{"formula": "Ag2ICl", "sg": "P4/mmm", "xc": "GFN1-xTB (tight binding)", "remark": "doubtful: the cell and its end members may not have kept one structure", "formation energy referenced to the Fm-3m phases of AgCl and AgI [meV atom⁻¹]": -19.76}